Within DFT (PBE), IrNi3Si8 (R-3m) (+1.2% biaxial strain in the (0001) plane) is found to have a density of states N(E) averaged over approximately E_F ± 0.4 eV of 0.271 states/eV per atom, a strain energy of 3.423 meV/atom and a direction-averaged in-plane stress σ_ip (positive for tension) of 3.385 GPa.